Simulation summary

Calculations on cubic Li4Zn4AsP3 [P-43m] with WC (remark: doubtful: it includes the strain energy of another functional's geometry) yield an energy of mixing from LiZnP and LiZnAs in the F-43m structure of 3.536 meV/atom.